First-principles data

At the hybrid DFT (HSE06) level, boron replacing silicon complexed with magnesium replacing silicon in 4H-SiC (4H polytype, charge -1, spin 1, on the quasi-cubic site of Si and the quasi-cubic site of Si, about C1 symmetry, nucleus: Si with 4 C at 1.87 to 1.91 Å, 1.89 Å from the atom with the most spin) (remark: the ground state is unsure; the isotropic part lacks core polarization) shows a ²⁹Si principal hyperfine coupling constant (smallest in magnitude) of 14.1 MHz, a middle principal silicon-29 HFC value by magnitude of 15.3 MHz and a ²⁹Si HF tensor principal value Aii (largest in magnitude) of 16.0 MHz.
At the rev-vdW-DF2//r2SCAN+rVV10 level, the etch step *PH2 + *PH → *P + PH3(g) (PH3 forming from PH2 and a neighbouring PH; once the site has reacted with 3 HCl) on clean GaP(110) surface (1.25 nm² surface cell) (remark: not checked against measurements; other bonds change too; the initial surface may have a lower form) shows a reaction energy (to the separated products, at the best site found) of 0.74 eV.